| crystal | space group | system | theory | remark | shortest Si–O bond length, q = 0 [Å] | Si dopant offset from the lattice site at q = 0 [Å] |
|---|---|---|---|---|---|---|
| body-centered tetragonal NbO<sub>2</sub> | I4<sub>1</sub>/a | substitutional Si impurity at the O site, on the 16f site with 3 Nb neighbours at a mean 2.04 Å | hybrid DFT (HSE06) | this charge state isn't settled | 1.77 | 1.33 |